HSE run on Ta5W4Cu (space group P4/mmm), (110) slab, 4.5-Å-thick slab finished: theoretical E_gap = 0.0 eV
r2SCAN+SOC run on La2BiTe (space group I41/amd), (001) slab, 9.7-Å-thick slab finished: theoretical E_gap = 0.0 eV
HSE run on LaIrGe (space group P63/mmc), (11-20) slab, 6.4-Å-thick slab finished: theoretical E_gap = 0.0 eV [expt.: bulk LaIrGe (tI12 (LaPtSi), I41md): band gap = 0 eV (a metal, no gap)]
r²SCAN run on FeB-type zirconium monogermanide, (001) slab, 5.4-Å-thick slab finished: theoretical E_gap = 0.0 eV [expt.: bulk ZrGe (Pnma): band gap = 0 eV (metallic, no gap)]
vdW-DF3-opt1 run on SrCaHgP2 (space group Cmc21) finished: theoretical E_gap = 0.5 eV
HSE run on Ti2Ta4Nb (space group P-1) finished: theoretical E_gap = 0.0 eV
HSE06+D3(BJ) run on HfVSnS6 (space group Cm) finished: theoretical E_gap = 0.9 eV
HSE run on BaZnCl4 (space group Pbcn) finished: theoretical E_gap = 6.2 eV